First-principles data

Sr2BiScO6 (P21/c), Mn on Sc's site, in the growth that favours it most | r²SCAN with HSE06 band edges (remark: further charges may be stable) | defect formation energy E^f for a mid-gap Fermi level 0.91 eV
tungstic oxide (P2<sub>1</sub>/c), interstitial Co | r²SCAN with HSE06 band edges (remark: further charges may be stable) | classical barrier for nonradiative electron capture in the +3 charge state 0.29 eV
CaCo(SO<sub>4</sub>)<sub>2</sub> (C2/m) | r²SCAN+U shifted to the HSE06 gap | direct absorption edge (α = 10 μm⁻¹) 7.05 eV
CuCdGaS<sub>3</sub> (Cm) | DFT (r2SCAN) | Cu a-axis RMS displacement at 298 K 0.138 angstrom | root-mean-square displacement of copper atoms along b at 298 K 0.122 angstrom | rms vibrational amplitude of copper in the c direction at 298 K 0.133 angstrom | Cd a-axis RMS displacement at 298 K 0.118 angstrom | root-mean-square displacement of cadmium atoms along b at 298 K 0.124 angstrom | rms vibrational amplitude of cadmium in the c direction at 298 K 0.119 angstrom
IrPt<sub>4</sub> (I4/m) | DFT (r2SCAN) | zz component of the Ir electric-field-gradient tensor in its principal axis system -0.03 ×10²¹ V/m² | zz component of the Pt electric-field-gradient tensor in its principal axis system 3.16 ×10²¹ V/m² | electric field gradient asymmetry η at the platinum nucleus 0.95
cubic YAG(110)/cubic gallium antimonide (110) junction | r²SCAN+rVV10 | separation work 0.76 J/m2 | dipole potential step across the interface -0.64 eV
Sc<sub>3</sub>HfFe<sub>8</sub> (R3m) | r²SCAN + spin-orbit coupling | magneto-crystalline anisotropy energy density K<sub>MCA</sub> 0.031 MJ/m³ | magnetocrystalline energy 0.0043 meV per magnetic atom
BiInTe<sub>3</sub> (P2<sub>1</sub>/m) | r²SCAN shifted to the HSE06 gap + spin-orbit coupling | direct absorption edge (α = 10 μm⁻¹) 1.24 eV
ScRh<sub>2</sub>Pt (P4/mmm) | DFT (r2SCAN) | zz component of the Pt electric-field-gradient tensor in its principal axis system -11.8 ×10²¹ V/m² | electric field gradient asymmetry η at the platinum nucleus 0.00
K<sub>3</sub>O(NO<sub>2</sub>) (I4cm) | DFT (r2SCAN) | hole effective mass including the polaron correction 5.2 mₑ
Sr<sub>2</sub>AlMoO<sub>6</sub> (I4/mmm) | r²SCAN+U | rms vibrational amplitude of strontium in the c direction at 298 K 0.079 angstrom | r.m.s. amplitude of thermal vibration of Sr transverse to the c-axis at T = 298 K 0.076 angstrom | rms vibrational amplitude of aluminum in the c direction at 298 K 0.057 angstrom | r.m.s. amplitude of thermal vibration of Al transverse to the c-axis at T = 298 K 0.058 angstrom | rms vibrational amplitude of molybdenum in the c direction at 298 K 0.050 angstrom | r.m.s. amplitude of thermal vibration of Mo transverse to the c-axis at T = 298 K 0.051 angstrom
TiV<sub>2</sub>Ga (Cmcm) | r²SCAN + spin-orbit coupling | magneto-crystalline anisotropy energy density K<sub>MCA</sub> 0.011 MJ/m³ | magnetocrystalline energy 0.0040 meV per magnetic atom
Hf2N2S (Immm), electrons | HSE06 + spin-orbit coupling | thermopower S with 1e+18 carriers/cm³ at 600 K -650 uV/K | thermopower S with 1e+19 carriers/cm³ at 600 K -452 uV/K | thermopower S with 1e+20 carriers/cm³ at 600 K -263 uV/K | thermopower S with 1e+21 carriers/cm³ at 600 K -121 uV/K
rubidium zirconium phosphate (R-3c), substitutional Ta impurity at the Zr site, in the growth that favours it most | r²SCAN with HSE06 band edges | defect formation energy E^f for a mid-gap Fermi level -0.58 eV
La<sub>2</sub>Rh<sub>3</sub>PtSi<sub>4</sub> (P-4m2) | DFT (r2SCAN) | zz component of the Pt electric-field-gradient tensor in its principal axis system -1.65 ×10²¹ V/m² | electric field gradient asymmetry η at the platinum nucleus 0.00
BaSr<sub>2</sub>Mg (P4mm) | DFT (r2SCAN) | plasma frequency ω<sub>p</sub> 2.40 eV | root mean square (RMS) electron velocity on the Fermi surface 3.71 ×10⁵ m/s | product of resistivity and mean free path 34.9 ×10⁻¹⁶ Ω m² | minimum plasma energy ħω_p 1.24 eV | maximum Drude plasma frequency 2.80 eV | ρλ product along the best axis 26.7 ×10⁻¹⁶ Ω m²